Calculated properties

With PBE+D3, we obtain for F_O in HAlO2 (space group Pa-3) (1 in 16) (remark: doubtful) a net spin moment of the cell of 0.000 μB and a largest spin moment on one atom of 0.000 μB.
With PBEsol, we obtain for B substituting for Si in GeSi2O6 (space group C2) (12.5% B) a net spin moment of the cell of 1 μB and a largest spin moment on one atom of 0.173 μB.